Compound, System, Functional, Remark, Result
pristine RuAl(110), "C atom (bonded to 3 H and N, and to Ru of the surface; one of 4 alike) of intact adsorbed Ta(NMe2)5, coverage 1.00 per nm²", RPBE ΔSCF on r²SCAN+rVV10 geometries, "its lab check passed, but had no case like this; at best metastable, as a reacted form is lower", "core-level C 1s binding energy (from the Fermi level, calibrated to one measured line) 285.05 eV"
"dried amorphous SiO2, with strained, exposed Si and 1.4 free OH per nm²", "C atom (bonded to 3 H and Si; one of 3 alike) of intact adsorbed SiMe3(NEt2), coverage 0.69 per nm²", r²SCAN ΔSCF on r²SCAN+rVV10 geometries, "its lab check passed, but had no case like this; one small patch, and a learned potential made the glass; the surface is metastable, as it has a lower form", "core-level C 1s binding energy (from the vacuum level of the adsorbate-free surface, calibrated to one measured line) 290.57 eV"